Computed values

## TiIrGe (Pnma), (001) surface, 14.7 Å film
mBEEF results
work function Φ: 4.4 eV